MACE-MPA-0 (machine-learned potential) predicts that neptunium monoselenide in Pm-3m has a formation energy of -0.91 eV per atom.

LDA predicts that C₄SiTi₂W in P3m1 (remark: doubtful: it includes the strain energy of another functional's geometry) has a formation energy of 0.08 eV per atom.

r2SCAN gives Se₄W₃ in P6₃/m a bulk modulus of 69 GPa.

HSE06 predicts that Cu₂La₂O₅ in Pbam (+1.2% biaxial strain in the (001) plane) has a computed Eg of 0.00 eV.

PET-OMat-S (machine-learned potential) predicts that CdSnTe₂ in P4/mmm (on the lattice of PbSnTe2) has a bulk modulus of 24 GPa.

HSE12s predicts that Hg₂SeTe₅Zn₄ in P3m1 has a computed Eg of 0.68 eV.

r2SCAN predicts that Ge₂TiV in Pmm2 (+3% biaxial strain in the (100) plane, other dimensions held) has a density of electronic states g(E) within roughly 0.2 eV on either side of the Fermi level of 0.630 states/eV per atom, an avg. Fermi velocity vF of 4.278 10⁵ m/s, a strain-induced change in total energy of 26.39 meV per atom and a direction-averaged in-plane stress σip (positive for tension) of 9.076 GPa.

r2SCAN predicts that Ti5Pd2NiSi8 in Pm (-1% biaxial strain in the (001) plane) has a density of electronic states g(E) within roughly 0.4 eV on either side of the Fermi level of 0.408 states/eV per atom, a strain-induced change in total energy of 2.406 meV per atom and a direction-averaged in-plane stress σip (positive for tension) of -2.519 GPa.

HSE06+BSE gives AlCaNO in Pca2₁ a BSE refractive index at 589 nm of 2.022.

PBEsol gives Ga₃SnSr₂Zn₄ in P-4m2 a cell volume per atom of 20.7 Å³ per atom.

PET-OMAD-S (machine-learned potential) predicts that Pb3SSe2 in C2/m (C2/m order) has a Hill-averaged shear modulus GH of 23.24 GPa, a Young's modulus (Voigt–Reuss–Hill average) of 60.19 GPa, a highest Γ-point phonon frequency of the simulation cell of 170.2 cm-1, a total-energy difference E − E(ordered C2/c) of -1.055 meV per atom, a Poisson's ratio νH in the Hill approximation of 0.295 and a longitudinal wave velocity of the polycrystalline aggregate of 3.129 km s⁻¹.

r2SCAN gives S₂Sc₃Te₂ in C2/m a computed Eg of 0.00 eV.

PBEsol predicts that Y2RuZnC in P4/mmm (-2% biaxial strain in the (100) plane) has a density of electronic states g(E) within roughly 0.2 eV on either side of the Fermi level of 0.319 states/eV per atom, a strain-induced change in total energy of 17.45 meV per atom and a direction-averaged in-plane stress σip (positive for tension) of -7.896 GPa.

rev-vdW-DF2 predicts that Hf₃S₂Te₄ in P3m1 has a cell volume per atom of 27.2 Å³ per atom.

mBEEF gives Cd₂GaLiS₄ in I-4 (+3% biaxial strain in the (001) plane) a computed Eg of 2.46 eV.

EAM (force field) gives Fe₂Ni₃Pd₅ in C2/m a lowest zone-center optical phonon frequency (negative if imaginary) of 72.64 cm-1.

SevenNet-l3i5 (machine-learned potential) gives HfTi2Mo2N5 in R3m a cell volume per atom of 10.4 Å³ per atom.

PBEsol+SOC predicts that Ce₂Co₂GeH₂Ti in P4mm has a density of electronic states g(E) within roughly 0.2 eV on either side of the Fermi level of 1.490 states/eV per atom, a maximum local spin moment of 0.219 μB and a magnitude of the largest atomic orbital magnetic moment of 0.036 μB.

r2SCAN predicts that CrN₂W₂Zr in P4mm has a density of electronic states g(E) within roughly 0.2 eV on either side of the Fermi level of 0.356 states/eV per atom.

r2SCAN gives AlPt₇ in Fm-3m (+3% uniaxial strain along [111]) a cell volume per atom of 15.2 Å³ per atom.

PBEsol gives PtPbH6 in R-3m a cell volume per atom of 9.7 Å³ per atom.

PBEsol gives calcium tungstate in I4₁/a (+3% uniaxial strain along [001]) a strain-induced change in total energy of 3.141 meV per atom and a uniaxial stress (tension positive) of 2.983 GPa.

r2SCAN gives t-hafnium oxide (+1.6% uniaxial strain along [110]) a strain-induced change in total energy of 3.930 meV per atom and a uniaxial stress (tension positive) of 7.488 GPa.

ωB97X predicts that Al₂RuTi in F-43m (+2.25% biaxial strain in the (111) plane) has a computed Eg of 4.26 eV.